DFT results

We ran r2SCAN meta-GGA on Rb3LaAc2O6 [No. 12] and found that its bulk-to-shear modulus ratio is 1.96, its longitudinal speed of sound is 4.18 km/s, its transverse wave speed c_T is 2.30 km/s, its average sound speed v_avg is 2.57 km/s, its Debye temperature θ_D is 278 K and its minimum lattice thermal conductivity is 0.65 W/(m·K).
We ran r2SCAN meta-GGA on Y3PdSi3 [No. 12] (remark: metallic, and in good metals electrons carry most of the heat) and found that its bulk-to-shear modulus ratio is 1.54, its longitudinal speed of sound is 5.97 km/s, its transverse wave speed c_T is 3.52 km/s, its average sound speed v_avg is 3.90 km/s, its Debye temperature θ_D is 425 K and its minimum lattice thermal conductivity is 0.97 W/(m·K).
We ran r2SCAN meta-GGA on NbPd9Al2 [No. 123] (remark: metallic, and in good metals electrons carry most of the heat) and found that its bulk-to-shear modulus ratio is 2.55, its longitudinal speed of sound is 5.28 km/s, its transverse wave speed c_T is 2.68 km/s, its average sound speed v_avg is 3.00 km/s, its Debye temperature θ_D is 365 K and its minimum lattice thermal conductivity is 0.98 W/(m·K).
When Cr2F7 [No. 74] is calculated with r2SCAN+U, the bulk-to-shear modulus ratio is 1.34, the longitudinal speed of sound is 4.62 km/s, the transverse wave speed c_T is 2.83 km/s, the average sound speed v_avg is 3.12 km/s, the Debye temperature θ_D is 392 K and the minimum lattice thermal conductivity is 1.0 W/(m·K).
We ran r2SCAN meta-GGA on Sc3Zr2Ni2 [No. 12] (remark: metallic, and in good metals electrons carry most of the heat) and found that its bulk-to-shear modulus ratio is 2.35, its longitudinal speed of sound is 5.07 km/s, its transverse wave speed c_T is 2.64 km/s, its average sound speed v_avg is 2.95 km/s, its Debye temperature θ_D is 326 K and its minimum lattice thermal conductivity is 0.79 W/(m·K).
We ran r2SCAN meta-GGA on CaLa3Au4 [I4/mmm] (remark: metallic, and in good metals electrons carry most of the heat) and found that its bulk-to-shear modulus ratio is 3.99, its longitudinal speed of sound is 3.02 km/s, its transverse wave speed c_T is 1.31 km/s, its average sound speed v_avg is 1.48 km/s, its Debye temperature θ_D is 148 K and its minimum lattice thermal conductivity is 0.36 W/(m·K).
When C24H34CoN2O10 [P-1] is calculated with r2SCAN+rVV10, the bulk-to-shear modulus ratio is 2.18, the longitudinal speed of sound is 4.24 km/s, the transverse wave speed c_T is 2.26 km/s, the average sound speed v_avg is 2.53 km/s, the Debye temperature θ_D is 370 K and the minimum lattice thermal conductivity is 1.2 W/(m·K).
We ran r2SCAN+U on rutile-type VF2 and found that its bulk-to-shear modulus ratio is 3.61, its longitudinal speed of sound is 6.08 km/s, its transverse wave speed c_T is 2.73 km/s, its average sound speed v_avg is 3.08 km/s, its Debye temperature θ_D is 395 K and its minimum lattice thermal conductivity is 1.2 W/(m·K).
We ran r2SCAN meta-GGA on Ti3Al4C6 [No. 166] (remark: metallic, and in good metals electrons carry most of the heat) and found that its bulk-to-shear modulus ratio is 1.51, its longitudinal speed of sound is 10.1 km/s, its transverse wave speed c_T is 5.99 km/s, its average sound speed v_avg is 6.64 km/s, its Debye temperature θ_D is 894 K and its minimum lattice thermal conductivity is 2.5 W/(m·K).
We ran r2SCAN meta-GGA on LiGaMo2O8 [No. 2] and found that its bulk-to-shear modulus ratio is 1.92, its longitudinal speed of sound is 4.94 km/s, its transverse wave speed c_T is 2.74 km/s, its average sound speed v_avg is 3.05 km/s, its Debye temperature θ_D is 386 K and its minimum lattice thermal conductivity is 1.0 W/(m·K).
When HfTiCu2Si4 [No. 99] is calculated with r2SCAN meta-GGA (remark: metallic, and in good metals electrons carry most of the heat), the bulk-to-shear modulus ratio is 1.49, the longitudinal speed of sound is 6.30 km/s, the transverse wave speed c_T is 3.75 km/s, the average sound speed v_avg is 4.15 km/s, the Debye temperature θ_D is 508 K and the minimum lattice thermal conductivity is 1.3 W/(m·K).
When CaCePa2O8 [No. 119] is calculated with r2SCAN meta-GGA, the bulk-to-shear modulus ratio is 2.54, the longitudinal speed of sound is 6.05 km/s, the transverse wave speed c_T is 3.07 km/s, the average sound speed v_avg is 3.45 km/s, the Debye temperature θ_D is 436 K and the minimum lattice thermal conductivity is 1.2 W/(m·K).
When Ba2BiNbO6 [No. 12] is calculated with r2SCAN meta-GGA, the bulk-to-shear modulus ratio is 2.99, the longitudinal speed of sound is 5.24 km/s, the transverse wave speed c_T is 2.52 km/s, the average sound speed v_avg is 2.83 km/s, the Debye temperature θ_D is 336 K and the minimum lattice thermal conductivity is 0.91 W/(m·K).
When C10H14O3 [No. 4] is calculated with r2SCAN+rVV10, the bulk-to-shear modulus ratio is 2.27, the longitudinal speed of sound is 3.69 km/s, the transverse wave speed c_T is 1.95 km/s, the average sound speed v_avg is 2.18 km/s, the Debye temperature θ_D is 324 K and the minimum lattice thermal conductivity is 1.1 W/(m·K).
We ran r2SCAN meta-GGA on LaIrPdGe2 [No. 129] (remark: metallic, and in good metals electrons carry most of the heat) and found that its bulk-to-shear modulus ratio is 3.92, its longitudinal speed of sound is 4.28 km/s, its transverse wave speed c_T is 1.87 km/s, its average sound speed v_avg is 2.11 km/s, its Debye temperature θ_D is 234 K and its minimum lattice thermal conductivity is 0.62 W/(m·K).
When Ag2MnFe2(PO4)3 [No. 15] is calculated with r2SCAN+U, the bulk-to-shear modulus ratio is 2.68, the longitudinal speed of sound is 6.30 km/s, the transverse wave speed c_T is 3.14 km/s, the average sound speed v_avg is 3.53 km/s, the Debye temperature θ_D is 467 K and the minimum lattice thermal conductivity is 1.4 W/(m·K).